DFT results

Calculations on the initial uptake of (cyclopentadienyl)tris(dimethylamido)hafnium after the inhibitor C6H6 (100 Pa; a layer with a one-molecule gap in each cell wherever it stays) on bare W(110) vs. a-SiO2 (4.1 OH/nm²) (precursor at 10 Pa) with transition-state theory on r²SCAN+rVV10 (no better than guessing on published processes) (remark: this method missed its lab check on sticking probabilities; first steps on ideal surfaces, not a film's selectivity; one patch of a glass that a learned potential made; the slab has a lower form; this approach missed its lab check on selectivity; uptake on W(110) is rough) yield a log10 of the uptake rate on W(110) over that on SiO2 (150 °C) of 0.0 and a log10 of the uptake rate on W(110) over that on SiO2 (350 °C) of -4.0.